Simulation summary

crystal  system  theory  remark  result
the aqueous reaction HCl + GeF(OH)3 → HF + GeCl(OH)3  undissociated molecules at 1 mol/L in pure water, no explicit solvent  DLPNO-CCSD(T)/CBS//B3LYP-D4 plus ωB97M-V/SMD solvation  checked against only a few measurements; the continuum hydrates HF too weakly  free-energy change ΔG from reactants to products at 25 °C -6.5 kJ mol⁻¹
formation of Mo(O)₂F(OH) and Mo(O)₂(OH)₂ from HF and Mo(O)₂(OH)(OMo(O)₂(OH)) in an aqueous medium  1 mol dm⁻³ in pure water, undissociated forms, no explicit solvent  DLPNO-CCSD(T)/CBS//B3LYP-D4 plus ωB97M-V/SMD solvation  checked against only a few measurements; the continuum hydrates HF too weakly  free-energy change ΔG from reactants to products at 25 °C 0.5 kJ mol⁻¹
reaction S(O)₂(OH)(OOH) + SiH(SiH₃)₃ → H₂SO₄ + Si(OH)(SiH₃)₃ in aqueous solution  1 mol dm⁻³ in pure water, undissociated forms, no explicit solvent  DLPNO-CCSD(T)/CBS//B3LYP-D4 plus ωB97M-V/SMD solvation  checked against only a few measurements  free-energy change ΔG from reactants to products at 25 °C -421.6 kJ mol⁻¹
reaction HF + Si(GeH₃)₂(SiH₃)(SiH₂OH) → SiH₂F(OH) + SiH(GeH₃)₂(SiH₃) in aqueous solution  1 mol dm⁻³ in pure water, undissociated forms, no explicit solvent  ωB97M-V/SMD//B3LYP-D4  checked against only a few measurements; the continuum hydrates HF too weakly  free-energy change ΔG from reactants to products at 25 °C -137.3 kJ mol⁻¹; electronic energy of reaction -127.4 kJ mol⁻¹
aqueous reaction CH3COOH + Al(OH)2(OAl(OH)2(H2O))(H2O) → Al(OH)2(OC(O)(CH3))(H2O) + Al(OH)3(H2O)  1 mol dm⁻³ in pure water, undissociated forms, no explicit solvent  DLPNO-CCSD(T)/CBS//B3LYP-D4 plus ωB97M-V/SMD solvation  checked against only a few measurements  free-energy change ΔG from reactants to products at 25 °C 27.0 kJ mol⁻¹
reaction HF + Si(OH)₃(SiH₃) → SiF(OH)₃ + SiH₄ in aqueous solution  1 mol dm⁻³ in pure water, undissociated forms, no explicit solvent  DLPNO-CCSD(T)/CBS//B3LYP-D4 plus ωB97M-V/SMD solvation  checked against only a few measurements; the continuum hydrates HF too weakly  free-energy change ΔG from reactants to products at 25 °C -160.9 kJ mol⁻¹
reaction HF + GeF(GeH₃)₃ → GeF₂(GeH₃)₂ + GeH₄ in aqueous solution  1 mol dm⁻³ in pure water, undissociated forms, no explicit solvent  ωB97M-V/C-PCM//B3LYP-D4  checked against only a few measurements  free-energy change ΔG from reactants to products at 25 °C -37.1 kJ mol⁻¹
reaction H₂O + Y(OH)₂(OHf(OH)₃)(H₂O) → Hf(OH)₄ + Y(OH)₃(H₂O) in water  1 mol dm⁻³ in pure water, undissociated forms, no explicit solvent  DLPNO-CCSD(T)/CBS//B3LYP-D4 plus ωB97M-V/SMD solvation  checked against only a few measurements  free-energy change ΔG from reactants to products at 25 °C 18.9 kJ mol⁻¹
reaction H₂O₂ + Ge(OH)(GeH₃)₂(SiH₃) → H₂O + Ge(OH)(GeH₃)₂(OSiH₃) in aqueous solution  1 mol dm⁻³ in pure water, undissociated forms, no explicit solvent  PBE0-D3(BJ)/SMD//B3LYP-D4  checked against only a few measurements  free-energy change ΔG from reactants to products at 25 °C -421.5 kJ mol⁻¹
reaction HF + SiCl(SiH₃)₃ → HCl + SiF(SiH₃)₃ in aqueous solution  1 mol dm⁻³ in pure water, undissociated forms, no explicit solvent  LC-ωPBE-D3(BJ)/SMD//B3LYP-D4  checked against only a few measurements; the continuum hydrates HF too weakly  free-energy change ΔG from reactants to products at 25 °C -6.6 kJ mol⁻¹
formation of P(O)(OH)₂(OGeF₂(OH)) and Ge(OH)₄ from H₃PO₄ and Ge(OH)₃(OGeF₂(OH)) in water  1 mol dm⁻³ in pure water, undissociated forms, no explicit solvent  ωB97M-V/C-PCM//B3LYP-D4  checked against only a few measurements  free-energy change ΔG from reactants to products at 25 °C 23.6 kJ mol⁻¹
reaction H₂O₂ + In(OH)₂(OGa(OH)₂(H₂O))(H₂O) → In(OH)₂(OOH)(H₂O) + Ga(OH)₃(H₂O) in water  1 mol dm⁻³ in pure water, undissociated forms, no explicit solvent  LC-ωPBE-D3(BJ)/SMD//B3LYP-D4  checked against only a few measurements  free-energy change ΔG from reactants to products at 25 °C 50.0 kJ mol⁻¹
reaction H₂O₂ + SiH₃(GeH₃) → H₂O + GeH₂(OH)(SiH₃) in aqueous solution  1 mol dm⁻³ in pure water, undissociated forms, no explicit solvent  PBE0-D3(BJ)/SMD//B3LYP-D4  checked against only a few measurements  free-energy change ΔG from reactants to products at 25 °C -346.1 kJ mol⁻¹
formation of SiF(OH)₂(ONH₂) and Si(OH)₄ from NH₂OH and Si(OH)₃(OSiF(OH)₂) in an aqueous medium  1 mol dm⁻³ in pure water, undissociated forms, no explicit solvent  r²SCAN-D4/SMD//B3LYP-D4  checked against only a few measurements  free-energy change ΔG from reactants to products at 25 °C 16.4 kJ mol⁻¹
reaction H₂O₂ + GeH(OH)(SiH₃)₂ → H₂O + GeH(OH)(SiH₃)(OSiH₃) in aqueous solution  1 mol dm⁻³ in pure water, undissociated forms, no explicit solvent  ωB97M-V/SMD//B3LYP-D4  checked against only a few measurements  free-energy change ΔG from reactants to products at 25 °C -447.1 kJ mol⁻¹; electronic energy of reaction -462.8 kJ mol⁻¹
reaction H₂O + Si(OH)(GeH₃)₂(SiH₃) → Si(OH)₂(GeH₃)₂ + SiH₄ in aqueous solution  1 mol dm⁻³ in pure water, undissociated forms, no explicit solvent  ωB97M-V/SMD//B3LYP-D4  checked against only a few measurements  free-energy change ΔG from reactants to products at 25 °C -102.3 kJ mol⁻¹; electronic energy of reaction -85.3 kJ mol⁻¹
the aqueous reaction CH3COOH + W(O)2(OH)(OW(O)2(OH)) → W(O)2(OH)(OC(O)(CH3)) + W(O)2(OH)2  undissociated molecules at 1 mol/L in pure water, no explicit solvent  ωB97M-V/C-PCM//B3LYP-D4  checked against only a few measurements  free-energy change ΔG from reactants to products at 25 °C 30.6 kJ mol⁻¹
formation of Hf(OH)₃(NH₂) and Hf(OH)₄ from H₂O and Hf(OH)₃(NHHf(OH)₃) in an aqueous medium  1 mol dm⁻³ in pure water, undissociated forms, no explicit solvent  PBE0-D3(BJ)/SMD//B3LYP-D4  checked against only a few measurements  free-energy change ΔG from reactants to products at 25 °C -54.0 kJ mol⁻¹
the aqueous reaction H2O2 + H10Si5 (SMILES [SiH2]1[SiH2][SiH2][SiH2][SiH2]1) → H2O + H10OSi5 (SMILES O1[SiH2][SiH2][SiH2][SiH2][SiH2]1)  undissociated molecules at 1 mol/L in pure water, no explicit solvent  r²SCAN-D4/SMD//B3LYP-D4  checked against only a few measurements  free-energy change ΔG from reactants to products at 25 °C -475.5 kJ mol⁻¹
the aqueous reaction NH2OH + Si(OH)3(SiH3) → Si(OH)3(ONH2) + SiH4  undissociated molecules at 1 mol/L in pure water, no explicit solvent  PBE0-D3(BJ)/SMD//B3LYP-D4  checked against only a few measurements  free-energy change ΔG from reactants to products at 25 °C -94.3 kJ mol⁻¹
reaction HCl + Y(OH)₂(OY(OH)₂(H₂O))(H₂O) → YCl(OH)₂(H₂O) + Y(OH)₃(H₂O) in water  1 mol dm⁻³ in pure water, undissociated forms, no explicit solvent  ωB97M-V/C-PCM//B3LYP-D4  checked against only a few measurements  free-energy change ΔG from reactants to products at 25 °C -34.1 kJ mol⁻¹
the aqueous reaction Si(OH)2(OSiH3)(CH=CH2) + H2O → Si(OH)3(CH=CH2) + SiH3(OH)  undissociated molecules at 1 mol/L in pure water, no explicit solvent  LC-ωPBE-D3(BJ)/SMD//B3LYP-D4  checked against only a few measurements  free-energy change ΔG from reactants to products at 25 °C 7.7 kJ mol⁻¹
the aqueous reaction H2O2 + Si2H6 → H2O + SiH3(OSiH3)  undissociated molecules at 1 mol/L in pure water, no explicit solvent  ωB97M-V/SMD//B3LYP-D4  checked against only a few measurements  free-energy change ΔG from reactants to products at 25 °C -502.7 kJ mol⁻¹; electronic energy of reaction -517.6 kJ mol⁻¹
the aqueous reaction H2SO4 + Si(OH)(OSiH3)3 → Si(OH)(OSiH3)2(OS(O)2(OH)) + SiH3(OH)  undissociated molecules at 1 mol/L in pure water, no explicit solvent  ωB97M-V/SMD//B3LYP-D4  checked against only a few measurements  free-energy change ΔG from reactants to products at 25 °C 21.8 kJ mol⁻¹; electronic energy of reaction 14.3 kJ mol⁻¹